Calculated properties

r²SCAN gives Y5NiAg4 in #123 a CIELAB lightness L* of 71, an a* of 5, a color parameter b* of 8 and a colour coordinate C* (CIELAB) of 10. r²SCAN gives Co3ZnAl4 in P4/mmm a CIELAB lightness L* of 78, an a* of -4, a color parameter b* of 5 and a colour coordinate C* (CIELAB) of 6. r²SCAN gives ScZrFe2 in #225 a CIELAB lightness L* of 80, an a* of 2, a color parameter b* of 8 and a colour coordinate C* (CIELAB) of 8. r²SCAN predicts that Y3Mg3AgZn2 in P-62m has a CIELAB lightness L* of 85, an a* of 2, a color parameter b* of 10 and a colour coordinate C* (CIELAB) of 10. r²SCAN predicts that ordered Zr0.5Ti0.5Ta in #216 has a CIELAB lightness L* of 71, an a* of 9, a color parameter b* of -1 and a colour coordinate C* (CIELAB) of 9. r²SCAN predicts that PrVGe3 in P63/mmc has a CIELAB lightness L* of 80, an a* of 0.00, a color parameter b* of 1 and a colour coordinate C* (CIELAB) of 1. r²SCAN gives Ba2Au3GaGe4 in P-4m2 a CIELAB lightness L* of 77, an a* of -1, a color parameter b* of 3 and a colour coordinate C* (CIELAB) of 3. r²SCAN predicts that Ta2RuPt in #123 has a CIELAB lightness L* of 79, an a* of -4, a color parameter b* of -2 and a colour coordinate C* (CIELAB) of 4.